Simulation summary

cubic ordered Mg0.125Zn0.875Se [F-43m, No. 216], B on the Se site (BSe), ordered alloy, 16e, Zn×4 at 2.47 Å on average by DD-RSH-CAM → emission linewidth at room temperature for electron capture by the 0 charge state 0.41 eV
the gas-phase ligand exchange Ga(C2H5)3 + SiCl(CH3)3 → Ga(C2H5)2Cl + Si(CH2CH3)(CH3)3 by ωB97X-D3(BJ) → change in entropy from reactants to products at 298 K and 1 bar 6.4 J/(mol K), reaction zero-point energy change ΔE_ZPE 3.3 kJ/mol
hexagonal tungsten carbide (WC) [P-6m2, No. 187], freestanding [0001]-oriented nanowire, 1.59 nm in diameter,, modeled as a periodic W27C27 cell of 54 atoms by PBEsol on rescaled r2SCAN geometries (remark: this method missed its lab check on elements' work functions) → work function Φ 5.17 eV
elementary step SiH2Cl2* → SiH2Cl* + Cl* on the Si-terminated (110) surface of Mo3Si at a preadsorbed Si coverage of 8.9 nm⁻², periodic surface cell of 1.35 square nanometres by RPBE//rev-vdW-DF2 (remark: not checked against measurements) → ΔE_rxn (species adsorbed separately) -0.56 eV
beta-gallium oxide [C2/m, No. 12], complex formed by Zn on the Ga site and Li at an interstitial site (Zn_Ga–Li_i), lowest-energy structure taken separately for each charge by HSE06 (remark: its two charges lie on unlike sites or axes; not checked against measurements) → E(+/0) - E_VBM 0.53 eV, pressure coefficient of the (+1/0) charge transition level with respect to the valence band edge -2 meV/GPa, linear pressure coefficient of E_CBM − ε(+1/0) 48 meV/GPa
gas-phase ligand exchange WH2Cp2 + SiH3N(CH3)2 → WH(N(CH3)2)Cp2 + SiH4 by PBE0-D3(BJ)//ωB97X-D3(BJ) (remark: not checked against measurements) → enthalpy of reaction at 298 K 74.6 kJ/mol
β-Si3N4(0001) covered with NH2 (6.0 nm⁻²) and NH (6.0 nm⁻²), band of the antisymmetric deformation of CH3 bonded to O (4 modes per cell) at the reacting site after the step N-H* + Si(nPr)(OMe)3 → N-Si(nPr)(OMe)2* + MeOH, slab model with a cell area of 1.5 nm² by r2SCAN+rVV10 (remark: such values missed their lab check in r2SCAN+rVV10; the product may have lower forms) → harmonic wavenumber of the lowest mode in the band 1479 cm⁻¹, upper end of the band's harmonic frequency range 1495 cm⁻¹
InP (111)A (clean, 2x2 reconstruction), reaction AsH3(g) → AsH2* + H* (dissociative adsorption; AsH2 goes to the In atom and H to the P atom) at two bonded surface atoms (bare In and bare P), 1.80 nm² simulation cell by ωB97M-V//r2SCAN+rVV10 (remark: r2SCAN+rVV10 missed its lab check on barriers) → activation barrier from the adsorbed state 1.19 eV, transition state energy with respect to the isolated reactants 0.80 eV, energy barrier of the reverse step 1.66 eV